alpha-alumina in #167, Ta(Al) defect, charge -3, spin 1/2, about C1 symmetry, nucleus: Al with 4 O at 1.80 to 2.12 Å, 2.67 Å from the atom with the most spin; r2SCAN on HSE06 geometries (remark: this charge is never the stable one); ²⁷Al quadrupolar coupling constant 8.76 MHz; spin-up minus spin-down electron count in the atom's Voronoi cell 0.042 electrons
2H-aluminum nitride, Hf(Al)-O(N) associate, charge -1, spin 1/2, about Cs symmetry, nucleus: Al with 4 N at 1.86 to 1.90 Å, 3.32 Å from the atom with the most spin, mean of 2 alike; HSE06 (remark: the sign means little, as η is near 1); ²⁷Al quadrupolar coupling constant -1.87 MHz; EFG asymmetry parameter η 0.97